the gas-phase dissociation Pt(OH)(Me-amd) → Pt(OH) + Me-amd, Me-amd: N,N'-dimethylacetamidinato
functional: PBE0-D3(BJ)//ωB97X-D3(BJ)
remark: not checked against measurements
bond cleavage energy at 0 K: 3.84 eV

HZO (space group Pc, monoclinic), H-W pair (H(i)–W(Hf)), polar orthorhombic phase, Hf and Zr in alternate (001) planes, charge -1, spin 1, about C1 symmetry, nucleus: O with 2 Zr at 2.01 to 2.14 Å, 1 W at 2.05 Å and 1 H at 2.30 Å, 2.05 Å from the atom with the most spin
functional: DD-PBE0 on HSE06 geometries
remark: the sign means little, as η is near 1
¹⁷O quadrupole coupling constant: 2.40 MHz

m-HfO2(-111) fluorinated to 18.3 F per nm², ligand transfer F* + TiCl4 → Cl* + TiFCl3, which hands Cl to a top Hf atom (originally bonded to 5 F and 3 O; already with 2 Cl in place of as many F; already 2.8 Å from its original site), 1.31 nm² cell
functional: RPBE//r2SCAN+rVV10
remark: not checked against measurements; the starting surface has a lower form; the surface is metastable, as it has a lower form
energy of reaction between the separated reactants and the separated products: 0.60 eV
energy change from the separated reactants to the products as adsorbed, desorption not included: 2.27 eV
reaction energy ΔE = E(separated products) − E(separated reactants), lowest-energy surface structure found: 0.06 eV

amorphous 2:1:3 indium-gallium-zinc oxide, Zn atom (neighbours O at 1.90, 1.98, 1.99 and 2.04 Å; nearest metal Zn at 2.82 Å; 2.39 Å from the defect) at an O vacancy (charge +2; the missing O was bonded to 2 In and 1 Zn; nearest metals Zn at 2.4 Å, Zn at 2.6 Å, In at 2.7 Å, In at 3.0 Å and In at 3.1 Å)
functional: r2SCAN
remark: such values missed their lab check; a learned potential made the glass
⁶⁷Zn quadrupole coupling constant (C_Q): -21.1 MHz
ηQ: 0.16